Computed values

Bi1 Nb1 O4 [C2/c], (010)-plane biaxial strain: +1.5% by HSE06+BSE -> refractive index at 589 nm including excitonic effects 2.620
O3 Sr1 Zr1 [R-3c] by HSE06+BSE -> refractive index at 589 nm including excitonic effects 2.177
CaZn2O3 [Immm], at 10 GPa by HSE06+BSE -> refractive index at 589 nm including excitonic effects 2.070
Ge2 N2 O1 [Cmc2$_1$], -1.5% axial strain in the [100] direction by HSE06+BSE -> refractive index at 589 nm including excitonic effects 2.083; vs experiment: Ge2 N2 O1 (phase not stated): refractive index 1.8 (film, GeO2 layer nitrided by long ammonia anneal)
As3 N5 [C2/c] by HSE06+BSE -> refractive index at 589 nm including excitonic effects 2.212
Mg8 S1 Se7 [P3m1] by G0W0+BSE -> refractive index at 589 nm including excitonic effects 2.295
O8 P2 Zn3 [P-1] by G0W0+BSE -> refractive index at 589 nm including excitonic effects 1.760
La2Y3LuO9 [P3m1] by HSE06+BSE -> refractive index at 589 nm including excitonic effects 2.078
Cu2Al2GeO6 [C2/m] by HSE06+BSE -> refractive index at 589 nm including excitonic effects 2.085
Al2 O4 Zn1 [P-42m], in the CdAl$_2$O$_4$ lattice by G0W0+BSE -> refractive index at 589 nm including excitonic effects 1.778; vs experiment: unstrained Al2 O4 Zn1 (spinel, Fd-3m): refractive index 1.805 (at 589 nm, artificial)
YLuAl2O6 [P-3m1], +2% uniaxial strain along [1-100], other dimensions held by HSE06+BSE -> refractive index at 589 nm including excitonic effects 1.982
Br2 H1 K1 [I4/mcm] by G0W0+BSE -> refractive index at 589 nm including excitonic effects 1.772
Al2 La1 Lu1 O6 [P4/mmm] by HSE06+BSE -> refractive index at 589 nm including excitonic effects 2.171
NaPb4Ta3O12 [Im-3m], on the lattice of NaBa4Ta3O12 by HSE06+BSE -> refractive index at 589 nm including excitonic effects 2.664
K2NiF4-type Ba$_2$SnO$_4$, sheared by +4.5% between the [110] and [001] axes by HSE06+BSE -> refractive index at 589 nm including excitonic effects 2.135
Al6 N5 P1 [R3] by HSE06+BSE -> refractive index at 589 nm including excitonic effects 2.380